Computed values

Compound; Case; Functional; Remark; Gain of s electrons in the atom's sphere (relative to the same atom without the defect)
amorphous phase of In-Ga-Zn-O with 3:1:1 cation stoichiometry; "In atom (with a share of the trapped electrons; neighbours O at 2.15, 2.17, 2.23, 2.32 and 2.33 Å; nearest metal Ga at 3.03 Å; 1.99 Å from the defect) at an O vacancy with one H 2.2 Å away (charge -1; as H on metal; the missing O was bonded to 4 In; the metals nearest to the vacant site are In at 1.8 Å, In at 2.0 Å, In at 2.4 Å, In at 2.6 Å and In at 3.7 Å)"; DFT-r2SCAN; "a learned potential made the glass; it may ionize in a larger cell; metals trap two of the electrons, and in HSE06 such forms are almost never as stable as charge +1"; 0.07
amorphous Ga-Zn oxide (Ga:Zn = 1:5); "Zn atom (with a share of the trapped electrons; neighbours O at 1.96, 2.06 and 2.20 Å; nearest metal Zn at 2.42 Å; 2.44 Å from the defect) at interstitial H (charge -1; as a hydroxyl; nearest metals Zn at 2.3 Å, Zn at 2.3 Å, Zn at 2.4 Å, Zn at 2.6 Å and Zn at 2.9 Å)"; DFT-r2SCAN; "a learned potential made the glass; it may ionize in a larger cell; metals trap two of the electrons, and in HSE06 such forms are almost never as stable as charge +1; includes a lasting rearrangement of the glass"; 0.12
amorphous phase of In-Ga-Zn-O with 2:1:3 cation stoichiometry; "Ga atom (with a share of the trapped electrons; neighbours O at 1.88, 2.00, 2.08 and 2.13 Å; nearest metal In at 2.86 Å; 1.88 Å from the defect) at an O vacancy holding one H (charge -1; as H on metal; the missing O was bonded to 2 In and 1 Ga; nearest metals In at 1.9 Å, Ga at 1.9 Å, In at 2.4 Å, Zn at 2.6 Å and Zn at 3.3 Å)"; DFT-r2SCAN; "a learned potential made the glass; it may ionize in a larger cell; metals trap two of the electrons, and in HSE06 such forms are almost never as stable as charge +1"; 0.10
a-InGaO (In:Ga = 2:1); "In atom (with a share of the trapped electrons; neighbours O at 2.19, 2.22, 2.26, 2.29 and 2.64 Å; nearest metal Ga at 2.66 Å; 1.75 Å from the defect) at an O vacancy (charge 0; the missing O was bonded to 1 In and 2 Ga; nearest metals In at 1.8 Å, Ga at 1.8 Å, Ga at 2.7 Å, Ga at 3.0 Å and In at 3.6 Å)"; DFT-r2SCAN; "a learned potential made the glass; the structure isn't a minimum in HSE06; it may ionize in a larger cell"; 0.16
a-InZnO (In:Zn = 2:1); "Zn atom (with a share of the trapped electrons; neighbours O at 1.94, 1.94 and 2.29 Å; nearest metal In at 2.72 Å; 2.82 Å from the defect) at an O vacancy holding one H (charge -1; as H on metal; the missing O was bonded to 4 In; nearest metals In at 1.7 Å, In at 2.4 Å, In at 2.5 Å, In at 2.5 Å and Zn at 2.8 Å)"; DFT-r2SCAN; "a learned potential made the glass; it may ionize in a larger cell; metals trap two of the electrons, and in HSE06 such forms are almost never as stable as charge +1; includes a lasting rearrangement of the glass"; 0.08
amorphous In-Ga oxide (In:Ga = 1:2); "In atom (with a share of the trapped electrons; neighbours O at 2.13, 2.24, 2.27 and 2.44 Å; nearest metal In at 2.94 Å; 1.9 Å from the defect) at an O vacancy holding one H (charge -1; as H on metal; the missing O was bonded to 2 In and 1 Ga; nearest metals In at 1.9 Å, In at 1.9 Å, Ga at 1.9 Å, In at 3.3 Å and Ga at 3.5 Å)"; DFT-r2SCAN; "a learned potential made the glass; metals trap two of the electrons, and in HSE06 such forms are almost never as stable as charge +1"; 0.15
amorphous phase of In-Ga-Zn-O with 5:1:6 cation stoichiometry; "In atom (with a share of the trapped electrons; neighbours O at 2.11, 2.16, 2.22, 2.34 and 2.42 Å; nearest metal In at 2.90 Å; 2.87 Å from the defect) at interstitial H (charge -1; as a hydroxyl; nearest metals Zn at 2.3 Å, Zn at 2.4 Å, Zn at 2.5 Å, In at 2.9 Å and Zn at 2.9 Å)"; DFT-r2SCAN; "a learned potential made the glass; it may ionize in a larger cell; metals trap two of the electrons, and in HSE06 such forms are almost never as stable as charge +1; includes a lasting rearrangement of the glass"; 0.04
amorphous phase of In-Ga-Zn-O with 2:1:1 cation stoichiometry; "Ga atom (with a share of the trapped electrons; neighbours O at 1.99, 2.05, 2.06 and 2.18 Å; nearest metal Ga at 2.64 Å; 1.58 Å from the defect) at an O vacancy with one H 2.1 Å away (charge -1; as H on metal; the missing O was bonded to 2 Ga and 1 Zn; the metals nearest to the vacant site are Ga at 1.6 Å, Zn at 1.9 Å, Ga at 1.9 Å, Ga at 2.7 Å and Zn at 3.4 Å)"; DFT-r2SCAN; "a learned potential made the glass; it may ionize in a larger cell; metals trap two of the electrons, and in HSE06 such forms are almost never as stable as charge +1"; 0.14
InGaZnO4 in the amorphous state; "Zn atom (with a share of the trapped electrons; neighbours O at 1.95 and 1.97 Å; H at 1.61 Å; nearest metal In at 2.63 Å; 1.61 Å from the defect) at an O vacancy holding one H (charge -1; as H on metal; the missing O was bonded to 2 In and 2 Zn; nearest metals Zn at 1.8 Å, Zn at 2.0 Å, In at 2.1 Å, In at 2.6 Å and Zn at 3.8 Å)"; DFT-r2SCAN; "a learned potential made the glass; it may ionize in a larger cell; metals trap two of the electrons, and in HSE06 such forms are almost never as stable as charge +1"; 0.10
a-GaZnO (Ga:Zn = 5:1); "Ga atom (with a share of the trapped electrons; neighbours O at 1.87, 1.91 and 1.97 Å; nearest metal Ga at 2.40 Å; 1.56 Å from the defect) at an O vacancy holding one H (charge -1; as H on metal; the missing O was bonded to 3 Ga; nearest metals Ga at 1.6 Å, Ga at 1.7 Å, Ga at 2.1 Å, Ga at 3.2 Å and Ga at 3.6 Å)"; DFT-r2SCAN; "a learned potential made the glass; metals trap two of the electrons"; 0.10
amorphous phase of In-Ga-Zn-O with 1:4:1 cation stoichiometry; "In atom (with a share of the trapped electrons; neighbours O at 2.15, 2.16, 2.23 and 2.32 Å; nearest metal Ga at 2.97 Å; 1.83 Å from the defect) at an O vacancy (charge 0; the missing O was bonded to 1 In and 2 Ga; nearest metals Ga at 1.8 Å, In at 1.8 Å, Ga at 2.6 Å, Ga at 3.3 Å and Ga at 3.3 Å)"; DFT-r2SCAN; a learned potential made the glass; 0.12
amorphous In-Ga-Zn oxide (In:Ga:Zn = 1:1:4); "Zn atom (with a share of the trapped electrons; neighbours O at 1.98, 1.98 and 2.16 Å; nearest metal Zn at 2.51 Å; 1.51 Å from the defect) at an O vacancy (charge 0; the missing O was bonded to 1 In and 3 Zn; nearest metals Zn at 1.5 Å, Zn at 1.6 Å, Zn at 1.6 Å, In at 2.4 Å and Zn at 3.6 Å)"; DFT-r2SCAN; a learned potential made the glass; 0.05
amorphous In-Zn oxide (In:Zn = 1:5); "Zn atom (with a share of the trapped electrons; neighbours O at 1.91 and 1.99 Å; nearest metal Zn at 2.43 Å; 1.3 Å from the defect) at an O vacancy (charge 0; the missing O was bonded to 1 In and 3 Zn; nearest metals Zn at 1.3 Å, Zn at 1.5 Å, Zn at 2.1 Å, In at 2.6 Å and In at 3.4 Å)"; DFT-r2SCAN; "a learned potential made the glass; includes a lasting rearrangement of the glass"; 0.15
amorphous phase of In-Ga-Zn-O with 4:1:1 cation stoichiometry; "In atom (with a share of the trapped electrons; neighbours O at 2.09, 2.18, 2.19 and 2.43 Å; nearest metal Zn at 2.64 Å; 1.78 Å from the defect) at an O vacancy with one H 3.6 Å away (charge -1; as H on metal; the missing O was bonded to 2 In, 1 Ga and 1 Zn; the metals nearest to the vacant site are Zn at 1.8 Å, In at 1.8 Å, Zn at 2.5 Å, In at 2.7 Å and In at 3.5 Å)"; DFT-r2SCAN; "a learned potential made the glass; it may ionize in a larger cell; metals trap two of the electrons, and in HSE06 such forms are almost never as stable as charge +1"; 0.10
a-InZnO (In:Zn = 1:1); "Zn atom (with a share of the trapped electrons; neighbours O at 1.86, 1.99 and 2.01 Å; nearest metal In at 2.66 Å; 5.62 Å from the defect) at interstitial H (charge -1; as a hydroxyl; nearest metals In at 2.5 Å, In at 2.7 Å, In at 2.8 Å, In at 2.8 Å and In at 3.1 Å)"; DFT-r2SCAN; "a learned potential made the glass; it may ionize in a larger cell; metals trap two of the electrons, and in HSE06 such forms are almost never as stable as charge +1"; 0.06
Ga2O3 in the amorphous state; "Ga atom (with a share of the trapped electrons; neighbours O at 1.92, 2.03, 2.10 and 2.14 Å; nearest metal Ga at 2.52 Å; 2.58 Å from the defect) at an O vacancy holding one H (charge -1; as H on metal; the missing O was bonded to 3 Ga; nearest metals Ga at 2.0 Å, Ga at 2.0 Å, Ga at 2.6 Å, Ga at 2.7 Å and Ga at 3.0 Å)"; DFT-r2SCAN; "a learned potential made the glass; metals trap two of the electrons"; 0.10
a-InGaO (In:Ga = 3:1); "Ga atom (with a share of the trapped electrons; neighbours O at 1.84, 1.90 and 1.99 Å; nearest metal In at 2.82 Å; 1.6 Å from the defect) at an O vacancy with one H 2.3 Å away (charge -1; as H on metal; the missing O was bonded to 4 In; the metals nearest to the vacant site are Ga at 1.6 Å, In at 2.2 Å, In at 2.3 Å, In at 2.6 Å and In at 3.7 Å)"; DFT-r2SCAN; "a learned potential made the glass; it may ionize in a larger cell; metals trap two of the electrons, and in HSE06 such forms are almost never as stable as charge +1"; 0.11
a-InZnO (In:Zn = 1:2); "In atom (with a share of the trapped electrons; neighbours O at 2.18, 2.19, 2.20 and 2.46 Å; nearest metal Zn at 2.54 Å; 3.93 Å from the defect) at interstitial H (charge -1; as a hydroxyl; nearest metals Zn at 2.3 Å, Zn at 2.5 Å, In at 2.6 Å, In at 2.6 Å and In at 2.8 Å)"; DFT-r2SCAN; "a learned potential made the glass; it may ionize in a larger cell; metals trap two of the electrons, and in HSE06 such forms are almost never as stable as charge +1; includes a lasting rearrangement of the glass"; 0.18
a-GaZnO (Ga:Zn = 2:1); "Zn atom (with a share of the trapped electrons; neighbours O at 1.91 and 1.96 Å; nearest metal Ga at 2.32 Å; 1.83 Å from the defect) at an O vacancy holding one H (charge -1; as H on metal; the missing O was bonded to 2 Ga and 1 Zn; nearest metals Ga at 1.4 Å, Zn at 1.8 Å, Ga at 2.2 Å, Ga at 3.1 Å and Ga at 3.2 Å)"; DFT-r2SCAN; "a learned potential made the glass; metals trap two of the electrons"; 0.15
amorphous phase of In-Ga-Zn-O with 10:1:1 cation stoichiometry; "In atom (with a share of the trapped electrons; neighbours O at 2.08, 2.11, 2.14 and 2.30 Å; nearest metal In at 2.86 Å; 1.54 Å from the defect) at an O vacancy (charge 0; the missing O was bonded to 4 In; nearest metals In at 1.5 Å, In at 1.9 Å, In at 2.4 Å, In at 2.6 Å and In at 3.7 Å)"; DFT-r2SCAN; "a learned potential made the glass; includes a lasting rearrangement of the glass"; 0.09
a-GaZnO (Ga:Zn = 1:1); "Ga atom (with a share of the trapped electrons; neighbours O at 1.90, 1.91 and 1.91 Å; nearest metal Ga at 2.54 Å; 1.88 Å from the defect) at an O vacancy (charge 0; the missing O was bonded to 3 Ga; nearest metals Ga at 1.5 Å, Ga at 1.9 Å, Ga at 2.1 Å, Zn at 3.2 Å and Zn at 3.6 Å)"; DFT-r2SCAN; "a learned potential made the glass; includes a lasting rearrangement of the glass"; 0.12
amorphous phase of In-Ga-Zn-O with 2:3:1 cation stoichiometry; "Ga atom (with a share of the trapped electrons; neighbours O at 1.84, 1.96 and 2.15 Å; nearest metal In at 2.84 Å; 1.49 Å from the defect) at an O vacancy (charge 0; the missing O was bonded to 1 In and 2 Ga; nearest metals Ga at 1.5 Å, In at 1.9 Å, Ga at 2.4 Å, Ga at 3.3 Å and Ga at 3.7 Å)"; DFT-r2SCAN; a learned potential made the glass; 0.14
a-InZnO (In:Zn = 1:3); "Zn atom (with a share of the trapped electrons; neighbours O at 1.93, 2.00 and 2.20 Å; nearest metal In at 2.53 Å; 2.84 Å from the defect) at an O vacancy holding one H (charge -1; as H on metal; the missing O was bonded to 2 In and 2 Zn; nearest metals Zn at 2.1 Å, In at 2.2 Å, In at 2.3 Å, Zn at 2.8 Å and Zn at 3.0 Å)"; DFT-r2SCAN; "a learned potential made the glass; it may ionize in a larger cell; metals trap two of the electrons, and in HSE06 such forms are almost never as stable as charge +1"; 0.05
amorphous phase of In-Ga-Zn-O with 3:2:1 cation stoichiometry; "In atom (with a share of the trapped electrons; neighbours O at 2.21, 2.26, 2.34 and 2.54 Å; nearest metal Ga at 3.19 Å; 1.75 Å from the defect) at an O vacancy (charge 0; the missing O was bonded to 1 In, 1 Ga and 1 Zn; nearest metals In at 1.8 Å, Ga at 2.5 Å, Zn at 2.6 Å, Zn at 2.7 Å and In at 3.3 Å)"; DFT-r2SCAN; "a learned potential made the glass; it may ionize in a larger cell"; 0.25